Simulation summary

Compound & Symmetry & System & Method & Remark & Result & measured \\
\hline
In2Ga4SeS5 & Cm & +3.6% shear strain between [010] and [100] & PBEsol+D3(BJ) & - & electron effective mass 0.17 m_e & - \\
Bi4Se3Te3 & R3m & +0.8% uniaxial strain parallel to [11-20] & rev-vdW-DF2 & - & energy relative to the unstrained cell 0.328 meV/atom; uniaxial stress, positive in tension 0.420 GPa & - \\
Au (gold) & Cmcm & - & MACE-MPA-0 (machine-learned potential) & doubtful & bulk modulus 136 GPa & Au (fcc, Fm-3m): bulk modulus = 180 GPa \\
C24H12 (coronene) & P21/c & - & r²SCAN+D3(BJ) & - & longest distance from C to its first shell of neighbours 1.419 Å & - \\
TiBiO3 & Pm-3m & - & RPA@r²SCAN & - & formation energy -2.08 eV/atom & - \\
Zr4Ir2Co & R-3m & (0001) plane strained biaxially by +2%, remaining dimensions unchanged & r2SCAN & - & magnetic moment 0.18 μB/atom & - \\
Mg2Fe3Al & R-3m & - & LDA & - & bulk modulus 112 GPa & - \\
PtNi7Ge4 & P-3m1 & - & PBEsol & - & formation energy -0.34 eV/atom & - \\
Hf2Zr2TiSe10 & R3m & - & MACE-MPA-0 (machine-learned potential) & - & elastic constant C44 21.52 GPa; Poisson's ratio (Hill average) 0.290; longitudinal speed of sound in a polycrystal 4.466 km/s; transverse speed of sound in a polycrystal 2.427 km/s; elastic Debye temperature 289.3 K & - \\
NbS (niobium monosulfide) & P63/mmc & B4-type starting model & RPA@r²SCAN & - & energy relative to the NiAs type structure 566.4 meV/atom & - \\
Ca3IrO6 & Fm-3m & - & r²SCAN-L & doubtful: the run may have ended in a false, metastable or unconverged electronic or spin state & magnetic moment 0.00 μB/atom & - \\
Cs2SnGeI6 & R3m & +1% uniaxial strain parallel to [11-20] & PBEsol & - & volume 43.1 Å³/atom & - \\